Computed values

Task: estimate the PBE+D3(BJ) result for CdI2-type HfS2.
Answer: theoretical direct band gap 1.789 eV